DFT results

formula	system	method	remark	stable charge state at the VBM of amorphous Al2O3 [e]	thermodynamically stable charge state for EF at the a-Al2O3 CBM [e]
a-Al2O3/a-SiO2 interface with a nearby oxygen vacancy	d = 5.2 Å from interface 1 into a-Al2O3, local coordination 4 × Al	HISS	one site in one model; shallow levels aren't counted; a nearby site is lower; a lower state of another sort isn't counted; includes a wider rearrangement of the stack; a lower structure may be missing	2	-2